DFT results

Formula & Symmetry & Method & Result & observed \\
\hline
GaNb(PO4)2(SO4) & Cc & DFT (r2SCAN) & shortest S–O distance 1.45 angstrom; shortest P–O distance 1.48 angstrom; shortest Nb–O distance 1.89 angstrom; shortest Ga–O distance 1.90 angstrom & - \\
21R-carborundum & - & DFT (r2SCAN) & electron effective mass in the ab plane 0.34 m₀; electron effective mass along the c axis 13 m₀ & SiC (4H, P63mc): electron mass 0.42 m_e (in the basal plane, 300 K, average perpendicular to c); SiC (6H, P63mc): electron mass 2 m_e (along c, 300 K) \\
hexagonal Ba$_{3}$SnN & P6$_{3}$/mmc, #194 & r2SCAN+rVV10 & enthalpy of formation -0.8 eV atom⁻¹ & - \\
orthorhombic WCrRuPt & Pmmm, #47 & DFT (r2SCAN) & CIELAB lightness L* 83; colour parameter a* 1; b* coordinate in CIELAB colour space 2; colour coordinate C* (CIELAB) 3 & - \\